Crystal, Symmetry, Case, Theory, Remark, Result
ZrPd2Al5, I4/mmm, "(100) surface, 6.1 Å film", optB88-vdW, doubtful, density of states N(E) averaged over approximately EF ± 0.2 eV 0.524 states/eV per atom
(11-20)-oriented rhombohedral ZnHgSSe surface, R3m, slab thickness = 6.0 Å, hybrid DFT (HSE06), -, calculated Eg^dir 2.302 eV